Calculated properties

According to binary-encounter-Bethe (BEB) theory on Hartree-Fock orbitals with an ωB97M-V threshold, gaseous imidazole (remark: not checked against measurements) has a σ_ion (total, electron impact, 70 eV) of 9.75 Å², a σ_ion (total, electron impact, 100 eV) of 9.64 Å², a σ_ion (total, electron impact, 200 eV) of 7.82 Å², a σ_ion (total, electron impact, 500 eV) of 4.67 Å² and a σ_ion (total, electron impact, 1000 eV) of 2.85 Å².
At the HISS level, vacant O site near the boundary between non-crystalline Al₂O₃ and non-crystalline In₃GaZn₂O₈ (site with 1 Al, 1 Ga and 1 In neighbors in amorphous In₃GaZn₂O₈, 0.1 Å away from interface 1, electron chemical potential at the a-In₃GaZn₂O₈ VBM, with respect to O₂ molecules) (remark: one site in one model; a lower structure may be missing; not checked against measurements) shows a formation energy (q = +2) of -2.83 eV.
At the PBEsol on HSE06 geometries level, an O vacancy (charge -1; spin moment 1 μB; 1.7 Å into the amorphous SiO2 from the interface at the C face (000-1) of 4H-SiC; nearest its centre are Si at 1.8 Å, O at 2.0 Å and O at 2.5 Å) in a stack of SiO₂ on the polar planes of SiC (4H polytype) (remark: atoms' shifts narrowly missed their lab check; one small model of the interface) shows an initial-state contribution to the defect-induced Si 2p binding-energy shift of an atom 3.5 Å from the defect's center of -0.01 eV, an initial-state contribution to the defect-induced O 1s binding-energy shift of an atom 3.5 Å from the defect's center of -0.25 eV, a defect-induced O 1s BE shift without final-state effects (one atom 3.9 Å from the defect center, lower signed value of the 2 site types there) of -0.94 eV and a defect-induced initial-state O 1s binding-energy shift for one atom 3.9 Å from the defect center (higher-valued of 2 site types at that distance) of -0.08 eV.
According to LAK on r²SCAN geometries, an O atom (bonded to 1 In and 3 Ga at 1.88 to 2.15 Å) in amorphous In-Ga mixed oxide with a molar In-to-Ga ratio of 1:1 (defect-free, melt-quenched sample 1) (remark: such values missed their lab check; a learned potential made the glass) has a nuclear quadrupole coupling constant C_Q of ¹⁷O of -2.47 MHz.
According to LAK on r²SCAN geometries, heavily doped SiGe (F-43m) with 0.926% substitution of Ge by Bi ([Bi] = 2.2×10²⁰ cm⁻³) (non-SOC calculation, ordered alloy host at its undoped r2SCAN lattice constants, periodic neutral impurity array) (remark: not checked against measurements) has a conduction band energy at the L point with respect to the CBM in the pristine host of 0.451 eV and a conduction valley shift (E_L − E_c)_doped − (E_L − E_c)_undoped of 0.020 eV.
According to HSE06 ΔSCF on r²SCAN geometries, an O atom (neighbours Ga at 1.85 Å (which has 4 O), Ga at 1.89 Å (3 O), In at 2.21 Å (5 O), In at 2.58 Å (5 O); 3.02 Å from the defect) at interstitial H (charge -1; as H on metal; nearest metals Ga at 1.5 Å, Ga at 3.2 Å and In at 4.0 Å) in amorphous InGaZnO4 of low density (4.75 g/cm³) (remark: not checked against measurements; a learned potential made the glass; usually not the lowest form at this charge; without the cell's charged background, about 0.2 eV higher per unit of positive charge) has an O 1s binding energy relative to the average for oxygen in the defect-free film of 0.18 eV.
At the PBE0-D3(BJ)/SMD//B3LYP-D4 level, the aqueous oxidation of the Si-H bond of Si(GeH3)(SiH3)2-H (a cluster model of SiGe) by HO2⁻ (3 further explicit waters, etchant at 1 mol/L, multistep oxidation) (remark: this method missed its lab check) shows a Gibbs energy change ΔG for forming the prereaction complex from the separated reactants at 25 °C of 34.5 kJ mol⁻¹, a G(TS1) − G(separated reactants) for Si–O formation at 25 °C of 38.9 kJ mol⁻¹, a ΔG_IM relative to the sum of the isolated reactants (adduct intermediate, T = 25 °C) of 21.3 kJ mol⁻¹, a relative Gibbs energy of TS2 at 25 °C (forming H–O, breaking Si–H and O–O, separated reactants = 0) of 79.2 kJ mol⁻¹ and a ΔG of the product complex vs. separated reactants (25 °C) of -405.4 kJ mol⁻¹.
According to harmonic transition-state theory on rev-vdW-DF2, the reaction Ru(PhEt)* → Ru(cyclo[C(CHCH3)CHCHCHCHCH])* + H* on Ru(0001) (PhEt: ethylbenzene) (remark: this method missed its lab check on barriers) has a log10 k_fwd (s⁻¹) at 200 °C of 6.0, a log10 k_fwd (s⁻¹) at 300 °C of 7.2, a log10 k_fwd (s⁻¹) at 400 °C of 8.0 and a log10 of the backward rate constant in site⁻¹ s⁻¹ at 300 °C and unit coverages of 1.4.
According to transition-state theory on rev-vdW-DF2//r²SCAN+rVV10, the reaction Ge (second layer) + Si (top layer) → Ge (top layer) + Si (second layer) (direct exchange between the top two layers; the two bonded atoms swap places directly, with no adatom or vacancy to help) on hydrogen-passivated silicon (001) surface with 2×1 periodicity (slab model with a 2.36 nm² lateral cell) (remark: not checked against measurements; a bare dimer is flat rather than buckled in some state; a higher saddle may lie on the way) has a lg(k/s⁻¹) at 400 °C of -10.8, a lg(k/s⁻¹) at 600 °C of -5.0, a lg(k/s⁻¹) at 800 °C of -1.3 and a lg(k/s⁻¹) at 1000 °C of 1.2.
At the DD-r²SCAN level, Zr on the La site (Zr_{La}) in hexagonal La₂O₃ (#164) (most stable geometry for each charge state) (remark: not checked against measurements) shows a lowest principal value of the elastic dipole tensor for q = +1, E_F = E_VBM (positive = expansive) of -11.4 eV, a P_2 (principal elastic dipole components ordered P_1 ≤ P_2 ≤ P_3, positive = expansive), q = +1, E_F = E_VBM of -9.3 eV and a maximum principal elastic dipole, charge +1, E_F − E_VBM = 0 (positive for expansion) of -4.6 eV.
According to B3LYP-D4/C-PCM, the first transition state in the aqueous cleavage of the Ge-O bond of Ge(OH)3-OSi(OH)3 (a cluster model of SiGe's oxide) by acid hydrolysis with H3O⁺ (3 further explicit waters, etchant at 1 mol/L, associative path; at this point: Ge-O forms) has a germanium–oxygen separation along the bond to the leaving group of 1.765 Å, an absolute value of the imaginary frequency of 79 1/cm, a Ge-O distance (forming bond) of 2.457 Å and an angle between the incoming and leaving groups at the reaction center of 82 deg.
According to r²SCAN + T-matrix and Boltzmann transport, P on the O site (P_{O}) in bixbyite In₂O₃ (1E20 defects/cm3 of charge +5, P shifted off its lattice site (interstitial-like, adjacent vacancy), no phonon scattering by carriers, single-mode RTA, 300 K) (remark: this method missed its lab check on dopants that give free carriers; the defect's scattering is probably a little low; may not be converged in the phonon mesh; rough, as an atom is too loosely held to be harmonic) has a phonon frequency at 50% cumulative lattice thermal conductivity of 1.7 THz and a phonon MFP at 50% thermal conductivity accumulation of 34 nm.
According to r²SCAN with HSE06 band edges, Mg on the Zr site (Mg_{Zr}) in ferroelectric orthorhombic ZrO₂ has a ZPL (e⁻ capture at q = 0) of 4.06 eV, a reorganization energy for electron capture by the q = 0 defect of 3.60 eV, a mean energy of the phonons coupled to electron capture by a center of charge 0 of 54 meV, a lower-bound Huang-Rhys factor for capture of an electron by the defect with charge 0 of 66.1 and a classical electron capture barrier ΔE_b (initial charge 0) of 0.01 eV.
According to HSE06 on r²SCAN geometries, an O atom (neighbours Ga at 1.90 Å (which has 4 O), In at 2.09 Å (5 O), In at 2.29 Å (6 O), In at 2.29 Å (4 O); 2.69 Å from the defect) at an O vacancy (charge 0; the missing O was bonded to 3 In; nearest metals In at 2.0 Å, In at 2.1 Å, In at 2.3 Å, In at 2.9 Å and Zn at 3.2 Å) in amorphous In-Ga-Zn oxide (In:Ga:Zn = 10:1:1) (remark: such values missed their lab check; a learned potential made the glass; it may ionize in a larger cell) has a nuclear quadrupole coupling constant C_Q of ¹⁷O of 3.50 MHz and a η (EFG) of 0.46.
According to optB86b-vdW on r²SCAN geometries, interstitial Ru (Ruᵢ) diffusion in HfN (#225) (remark: not checked against measurements) has a true interstitial energy above the ground-state configuration on a host lattice site of 0.03 eV.
According to r²SCAN-D4//ωB97X-D3(BJ), the gas-phase dissociative ionization e⁻ + Mo(CO)(NO) → Mo(CO) + NO⁺ + 2 e⁻ (remark: not checked against measurements; a ground state's spin is unsure) has a thermochemical onset at 0 K of 12.84 eV.